{"compound": "amorphous In-Ga-Zn oxide (In:Ga:Zn = 3:2:1)", "system": "O atom (neighbours In at 2.08 Å (which has 5 O), In at 2.16 Å (5 O), In at 2.34 Å (6 O); 2.19 Å from the defect) at an O vacancy holding two H (charge 0; as two H on metals; the missing O was bonded to 2 In, 1 Ga and 1 Zn; nearest metals Zn at 1.7 Å, Ga at 2.0 Å, In at 2.8 Å, In at 2.8 Å and In at 3.2 Å)", "method": "r²SCAN", "remark": "not checked against measurements; a learned potential made the glass; includes a lasting rearrangement of the glass; with the core hole its sign may differ", "initial-state chemical shift of the O 1s binding energy from its mean in the defect-free film [eV]": 0.52, "initial-state O 1s core-level binding energy shift relative to the same atom in the defect-free structure [eV]": 0.76}
{"compound": "amorphous In-Zn oxide (In:Zn = 1:5)", "system": "O atom (bonded to 4 Zn; 3.03 Å from the defect) at an O vacancy with one H 2.2 Å away (charge -1; as H on metal; the missing O was bonded to 4 Zn; the metals nearest to the vacant site are Zn at 1.6 Å, Zn at 1.6 Å, Zn at 1.9 Å, Zn at 2.3 Å and Zn at 3.4 Å)", "method": "r²SCAN", "remark": "not checked against measurements; a learned potential made the glass; it may ionize in a larger cell; metals trap two of the electrons, and in HSE06 such forms are almost never as stable as charge +1; without the cell's charged background, about 0.2 eV higher per unit of positive charge; with the core hole its sign may differ", "initial-state chemical shift of the O 1s binding energy from its mean in the defect-free film [eV]": -0.82, "initial-state O 1s core-level binding energy shift relative to the same atom in the defect-free structure [eV]": -0.19}
{"compound": "amorphous oxide of In and Zn in the atomic ratio 2:1", "system": "O atom (bonded to 2 In and 2 Zn; 3.51 Å from the defect) at an O vacancy holding one H (charge -1; as H on metal; the missing O was bonded to 3 In and 1 Zn; nearest metals In at 1.9 Å, In at 2.1 Å, In at 2.6 Å, Zn at 2.7 Å and In at 2.9 Å)", "method": "r²SCAN", "remark": "not checked against measurements; a learned potential made the glass; it may ionize in a larger cell; metals trap two of the electrons, and in HSE06 such forms are almost never as stable as charge +1; without the cell's charged background, about 0.2 eV higher per unit of positive charge; with the core hole its sign may differ", "initial-state chemical shift of the O 1s binding energy from its mean in the defect-free film [eV]": 0.19, "initial-state O 1s core-level binding energy shift relative to the same atom in the defect-free structure [eV]": -0.08}
{"compound": "amorphous oxide of Ga and Zn in the atomic ratio 2:1", "system": "O atom (bonded to 2 Ga and 1 Zn; 3.58 Å from the defect) at interstitial H (charge -1; as H on metal; nearest metals Ga at 1.5 Å, Zn at 2.4 Å, Ga at 2.5 Å, Ga at 2.9 Å and Ga at 3.3 Å)", "method": "r²SCAN", "remark": "not checked against measurements; a learned potential made the glass; usually not the lowest form at this charge; without the cell's charged background, about 0.2 eV higher per unit of positive charge; with the core hole its sign may differ", "initial-state chemical shift of the O 1s binding energy from its mean in the defect-free film [eV]": -0.30, "initial-state O 1s core-level binding energy shift relative to the same atom in the defect-free structure [eV]": -0.09}
{"compound": "amorphous oxide of In and Ga in the atomic ratio 1:5", "system": "O atom (neighbours Ga at 1.84 Å (which has 4 O), Ga at 1.88 Å (4 O), In at 2.26 Å (6 O); 3.8 Å from the defect) at an O vacancy holding one H (charge +1; as H on metal; the missing O was bonded to 3 Ga; nearest metals Ga at 1.5 Å, Ga at 1.9 Å, Ga at 3.4 Å, Ga at 3.6 Å and Ga at 3.6 Å)", "method": "r²SCAN", "remark": "not checked against measurements; a learned potential made the glass; includes a lasting rearrangement of the glass; without the cell's charged background, about 0.2 eV higher per unit of positive charge; with the core hole its sign may differ", "initial-state chemical shift of the O 1s binding energy from its mean in the defect-free film [eV]": 0.34, "initial-state O 1s core-level binding energy shift relative to the same atom in the defect-free structure [eV]": 0.74}
{"compound": "In-Ga-Zn oxide (amorphous, 1:2:1 metal atomic ratio)", "system": "O atom (bonded to 1 In and 2 Ga; 2.90 Å from the defect) at an O vacancy (charge +2; the missing O was bonded to 1 In and 3 Ga; nearest metals In at 2.0 Å, Ga at 2.3 Å, Ga at 2.3 Å, Ga at 2.6 Å and Ga at 3.4 Å)", "method": "r²SCAN", "remark": "not checked against measurements; a learned potential made the glass; includes a lasting rearrangement of the glass; without the cell's charged background, about 0.2 eV higher per unit of positive charge; with the core hole its sign may differ", "initial-state chemical shift of the O 1s binding energy from its mean in the defect-free film [eV]": 0.11, "initial-state O 1s core-level binding energy shift relative to the same atom in the defect-free structure [eV]": 0.00}
{"compound": "amorphous oxide of In and Zn in the atomic ratio 1:3", "system": "O atom (bonded to 1 In and 3 Zn; 2.48 Å from the defect) at interstitial H (charge -1; as H on metal; nearest metals Zn at 1.6 Å, Zn at 1.7 Å, Zn at 2.7 Å, In at 2.9 Å and Zn at 3.2 Å)", "method": "r²SCAN", "remark": "not checked against measurements; a learned potential made the glass; usually not the lowest form at this charge; includes a lasting rearrangement of the glass; without the cell's charged background, about 0.2 eV higher per unit of positive charge; with the core hole its sign may differ", "initial-state chemical shift of the O 1s binding energy from its mean in the defect-free film [eV]": -0.30, "initial-state O 1s core-level binding energy shift relative to the same atom in the defect-free structure [eV]": -0.31}
{"compound": "In-Ga-Zn oxide (amorphous, 2:1:1 metal atomic ratio)", "system": "O atom (bonded to 3 In and 1 Ga; 2.25 Å from the defect) at an O vacancy (charge +2; the missing O was bonded to 1 In and 2 Ga; nearest metals Ga at 1.7 Å, Ga at 2.2 Å, In at 2.3 Å, Zn at 3.1 Å and In at 3.3 Å)", "method": "r²SCAN", "remark": "not checked against measurements; a learned potential made the glass; includes a lasting rearrangement of the glass; without the cell's charged background, about 0.2 eV higher per unit of positive charge; with the core hole its sign may differ", "initial-state chemical shift of the O 1s binding energy from its mean in the defect-free film [eV]": 0.37, "initial-state O 1s core-level binding energy shift relative to the same atom in the defect-free structure [eV]": 0.56}
{"compound": "In-Ga-Zn oxide (amorphous, 2:1:2 metal atomic ratio)", "system": "O atom (bonded to 1 In, 1 Ga and 1 Zn; to 2 In, 1 Ga and 1 Zn without the defect; 2.43 Å from the defect) at an O vacancy holding two H (charge +2; as one H on metal and a hydroxyl; the missing O was bonded to 2 In and 1 Zn; nearest metals In at 1.8 Å, Zn at 2.5 Å, Zn at 2.7 Å, In at 2.8 Å and Zn at 3.2 Å)", "method": "r²SCAN", "remark": "not checked against measurements; a learned potential made the glass; the structure isn't a minimum in HSE06; includes a lasting rearrangement of the glass; without the cell's charged background, about 0.2 eV higher per unit of positive charge; with the core hole its sign may differ", "initial-state chemical shift of the O 1s binding energy from its mean in the defect-free film [eV]": -0.17, "initial-state O 1s core-level binding energy shift relative to the same atom in the defect-free structure [eV]": -0.22}
{"compound": "amorphous In-Ga-Zn oxide (In:Ga:Zn = 1:1:2)", "system": "O atom (bonded to 2 Ga and 1 Zn; 3.81 Å from the defect) at an O vacancy holding one H (charge +1; as H on metal; the missing O was bonded to 1 In and 2 Zn; nearest metals Zn at 1.9 Å, Zn at 1.9 Å, In at 2.8 Å, Ga at 3.2 Å and Ga at 3.4 Å)", "method": "r²SCAN", "remark": "not checked against measurements; a learned potential made the glass; without the cell's charged background, about 0.2 eV higher per unit of positive charge; with the core hole its sign may differ", "initial-state chemical shift of the O 1s binding energy from its mean in the defect-free film [eV]": 0.62, "initial-state O 1s core-level binding energy shift relative to the same atom in the defect-free structure [eV]": 0.05}
{"compound": "amorphous Ga-Zn oxide (Ga:Zn = 1:5)", "system": "O atom (bonded to 1 Ga and 3 Zn; 3.26 Å from the defect) at interstitial H (charge +1; as a hydroxyl; nearest metals Zn at 2.4 Å, Ga at 2.5 Å, Zn at 2.6 Å, Ga at 2.6 Å and Zn at 2.8 Å)", "method": "r²SCAN", "remark": "not checked against measurements; a learned potential made the glass; without the cell's charged background, about 0.2 eV higher per unit of positive charge; with the core hole its sign may differ", "initial-state chemical shift of the O 1s binding energy from its mean in the defect-free film [eV]": 0.17, "initial-state O 1s core-level binding energy shift relative to the same atom in the defect-free structure [eV]": 0.10}
{"compound": "In-Ga-Zn oxide (amorphous, 3:1:1 metal atomic ratio)", "system": "O atom (bonded to 1 In, 1 Ga and 1 Zn; 3.90 Å from the defect) at interstitial H (charge -1; as a hydroxyl; nearest metals Zn at 2.5 Å, Ga at 2.7 Å, In at 2.7 Å, Zn at 2.7 Å and In at 2.9 Å)", "method": "r²SCAN", "remark": "not checked against measurements; a learned potential made the glass; it may ionize in a larger cell; metals trap two of the electrons, and in HSE06 such forms are almost never as stable as charge +1; without the cell's charged background, about 0.2 eV higher per unit of positive charge; with the core hole its sign may differ", "initial-state chemical shift of the O 1s binding energy from its mean in the defect-free film [eV]": 0.01, "initial-state O 1s core-level binding energy shift relative to the same atom in the defect-free structure [eV]": 0.12}
{"compound": "amorphous In-Ga oxide (In:Ga = 3:1)", "system": "O atom (bonded to 2 In and 1 Ga; 3.62 Å from the defect) at interstitial H (charge -1; as H on metal; nearest metals In at 1.7 Å, In at 2.0 Å, In at 3.0 Å, In at 3.3 Å and In at 3.4 Å)", "method": "r²SCAN", "remark": "not checked against measurements; a learned potential made the glass; usually not the lowest form at this charge; without the cell's charged background, about 0.2 eV higher per unit of positive charge; with the core hole its sign may differ", "initial-state chemical shift of the O 1s binding energy from its mean in the defect-free film [eV]": 0.11, "initial-state O 1s core-level binding energy shift relative to the same atom in the defect-free structure [eV]": 0.01}
{"compound": "amorphous In-Zn oxide (In:Zn = 1:2)", "system": "O atom (bonded to 2 In and 1 Zn; to 2 In and 2 Zn without the defect; 3.86 Å from the defect) at an O vacancy (charge +2; the missing O was bonded to 2 In and 1 Zn; nearest metals In at 2.1 Å, Zn at 2.2 Å, In at 2.3 Å, Zn at 2.6 Å and Zn at 3.2 Å)", "method": "r²SCAN", "remark": "not checked against measurements; a learned potential made the glass; without the cell's charged background, about 0.2 eV higher per unit of positive charge; with the core hole its sign may differ", "initial-state chemical shift of the O 1s binding energy from its mean in the defect-free film [eV]": -0.48, "initial-state O 1s core-level binding energy shift relative to the same atom in the defect-free structure [eV]": -0.02}
{"compound": "In-Ga-Zn oxide (amorphous, 1:3:6 metal atomic ratio)", "system": "O atom (bonded to 4 Zn; 3.32 Å from the defect) at interstitial H (charge -1; as H on metal; nearest metals Zn at 1.6 Å, Zn at 1.8 Å, Ga at 2.5 Å, Zn at 3.1 Å and In at 3.2 Å)", "method": "r²SCAN", "remark": "not checked against measurements; a learned potential made the glass; usually not the lowest form at this charge; without the cell's charged background, about 0.2 eV higher per unit of positive charge; with the core hole its sign may differ", "initial-state chemical shift of the O 1s binding energy from its mean in the defect-free film [eV]": -0.18, "initial-state O 1s core-level binding energy shift relative to the same atom in the defect-free structure [eV]": 0.11}
{"compound": "low-density a-InGaZnO4 (ρ = 5.24 g/cm³)", "system": "O atom (bonded to 2 Ga and 1 Zn; 2.98 Å from the defect) at an O vacancy with one H 2.8 Å away (charge -1; as H on metal; the missing O was bonded to 2 Ga and 2 Zn; the metals nearest to the vacant site are Ga at 1.5 Å, Ga at 1.6 Å, Zn at 2.5 Å, Zn at 2.8 Å and Ga at 3.6 Å)", "method": "r²SCAN", "remark": "not checked against measurements; a learned potential made the glass; metals trap two of the electrons, and in HSE06 such forms are almost never as stable as charge +1; without the cell's charged background, about 0.2 eV higher per unit of positive charge; with the core hole its sign may differ", "initial-state chemical shift of the O 1s binding energy from its mean in the defect-free film [eV]": 0.23, "initial-state O 1s core-level binding energy shift relative to the same atom in the defect-free structure [eV]": -0.16}
{"compound": "In-Ga-Zn oxide (amorphous, 2:3:1 metal atomic ratio)", "system": "O atom (bonded to 2 In, 1 Ga and 1 Zn; 3.02 Å from the defect) at interstitial H (charge -1; as a hydroxyl; nearest metals Ga at 2.5 Å, In at 2.7 Å, Ga at 2.9 Å, In at 2.9 Å and Ga at 3.1 Å)", "method": "r²SCAN", "remark": "not checked against measurements; a learned potential made the glass; metals trap two of the electrons, and in HSE06 such forms are almost never as stable as charge +1; without the cell's charged background, about 0.2 eV higher per unit of positive charge; with the core hole its sign may differ", "initial-state chemical shift of the O 1s binding energy from its mean in the defect-free film [eV]": -0.23, "initial-state O 1s core-level binding energy shift relative to the same atom in the defect-free structure [eV]": -0.06}
{"compound": "amorphous oxide of In and Ga in the atomic ratio 1:1", "system": "O atom (bonded to 2 In and 1 Ga; 3.65 Å from the defect) at an O vacancy holding two H (charge +2; as one H on metal and a hydroxyl; the missing O was bonded to 2 In and 1 Ga; nearest metals Ga at 1.8 Å, In at 2.3 Å, In at 2.9 Å, In at 3.7 Å and Ga at 3.7 Å)", "method": "r²SCAN", "remark": "not checked against measurements; a learned potential made the glass; without the cell's charged background, about 0.2 eV higher per unit of positive charge; with the core hole its sign may differ", "initial-state chemical shift of the O 1s binding energy from its mean in the defect-free film [eV]": -0.15, "initial-state O 1s core-level binding energy shift relative to the same atom in the defect-free structure [eV]": 0.02}
{"compound": "In-Ga-Zn oxide (amorphous, 4:1:1 metal atomic ratio)", "system": "O atom (bonded to 4 In; to 3 In without the defect; 3.73 Å from the defect) at interstitial H (charge -1; as a hydroxyl; nearest metals In at 2.6 Å, In at 2.6 Å, In at 2.7 Å, Ga at 3.1 Å and In at 3.1 Å)", "method": "r²SCAN", "remark": "not checked against measurements; a learned potential made the glass; metals trap two of the electrons, and in HSE06 such forms are almost never as stable as charge +1; includes a lasting rearrangement of the glass; without the cell's charged background, about 0.2 eV higher per unit of positive charge; with the core hole its sign may differ", "initial-state chemical shift of the O 1s binding energy from its mean in the defect-free film [eV]": -0.26, "initial-state O 1s core-level binding energy shift relative to the same atom in the defect-free structure [eV]": 0.17}
{"compound": "amorphous oxide of Ga and Zn in the atomic ratio 5:1", "system": "O atom (bonded to 2 Ga and 1 Zn; 3.57 Å from the defect) at an O vacancy holding two H (charge +2; as one H on metal and a hydroxyl; the missing O was bonded to 3 Ga; nearest metals Ga at 1.9 Å, Ga at 2.0 Å, Ga at 2.1 Å, Zn at 3.0 Å and Ga at 3.1 Å)", "method": "r²SCAN", "remark": "not checked against measurements; a learned potential made the glass; without the cell's charged background, about 0.2 eV higher per unit of positive charge; with the core hole its sign may differ", "initial-state chemical shift of the O 1s binding energy from its mean in the defect-free film [eV]": 0.35, "initial-state O 1s core-level binding energy shift relative to the same atom in the defect-free structure [eV]": -0.01}
{"compound": "In-Ga-Zn oxide (amorphous, 5:1:6 metal atomic ratio)", "system": "O atom (bonded to 1 In and 3 Zn; 3.11 Å from the defect) at interstitial H (charge -1; as H on metal; nearest metals Zn at 1.6 Å, Zn at 1.7 Å, In at 3.1 Å, In at 3.4 Å and Zn at 3.4 Å)", "method": "r²SCAN", "remark": "not checked against measurements; a learned potential made the glass; usually not the lowest form at this charge; includes a lasting rearrangement of the glass; without the cell's charged background, about 0.2 eV higher per unit of positive charge; with the core hole its sign may differ", "initial-state chemical shift of the O 1s binding energy from its mean in the defect-free film [eV]": 0.55, "initial-state O 1s core-level binding energy shift relative to the same atom in the defect-free structure [eV]": 0.35}
{"compound": "a-Ga2O3", "system": "O atom (of a hydroxyl; neighbours Ga at 1.82 Å (which has 4 O), Ga at 2.04 Å (4 O); H at 0.979 Å; 0.98 Å from the defect) at interstitial H (charge -1; as a hydroxyl; nearest metals Ga at 2.4 Å, Ga at 2.6 Å, Ga at 3.0 Å, Ga at 3.4 Å and Ga at 3.4 Å)", "method": "r²SCAN", "remark": "not checked against measurements; a learned potential made the glass; metals trap two of the electrons; includes a lasting rearrangement of the glass; without the cell's charged background, about 0.2 eV higher per unit of positive charge; with the core hole its sign may differ", "initial-state chemical shift of the O 1s binding energy from its mean in the defect-free film [eV]": 0.50, "initial-state O 1s core-level binding energy shift relative to the same atom in the defect-free structure [eV]": 0.04}
{"compound": "amorphous oxide of In and Ga in the atomic ratio 1:2", "system": "O atom (bonded to 1 In and 2 Ga; 2.77 Å from the defect) at an O vacancy holding two H (charge 0; as two H on metals; the missing O was bonded to 1 In and 2 Ga; nearest metals Ga at 2.0 Å, Ga at 2.2 Å, In at 2.3 Å, Ga at 2.8 Å and Ga at 3.5 Å)", "method": "r²SCAN", "remark": "not checked against measurements; a learned potential made the glass; with the core hole its sign may differ", "initial-state chemical shift of the O 1s binding energy from its mean in the defect-free film [eV]": -0.26, "initial-state O 1s core-level binding energy shift relative to the same atom in the defect-free structure [eV]": -0.02}
{"compound": "amorphous oxide of Ga and Zn in the atomic ratio 1:2", "system": "O atom (bonded to 1 Ga and 2 Zn; 2.82 Å from the defect) at an O vacancy holding one H (charge -1; as H on metal; the missing O was bonded to 3 Ga; nearest metals Ga at 1.5 Å, Ga at 1.9 Å, Ga at 2.0 Å, Zn at 2.5 Å and Zn at 3.4 Å)", "method": "r²SCAN", "remark": "not checked against measurements; a learned potential made the glass; it may ionize in a larger cell; metals trap two of the electrons, and in HSE06 such forms are almost never as stable as charge +1; without the cell's charged background, about 0.2 eV higher per unit of positive charge; with the core hole its sign may differ", "initial-state chemical shift of the O 1s binding energy from its mean in the defect-free film [eV]": -0.63, "initial-state O 1s core-level binding energy shift relative to the same atom in the defect-free structure [eV]": 0.07}